Simulation summary

BaPdGe (P2_13, no. 198) was studied in r2SCAN, where its elastic modulus c11 equals 84.4 GPa, its elastic modulus c12 equals 51.2 GPa and its elastic modulus c44 equals 25.5 GPa.
Within r2SCAN, GaAl3O6 (P-1) is found to have an elastic modulus c11 of 401 GPa, an elastic modulus c12 of 69.2 GPa, an elastic modulus c13 of 170 GPa, an elastic modulus c22 of 406 GPa, an elastic modulus c23 of 124 GPa and an elastic modulus c33 of 273 GPa.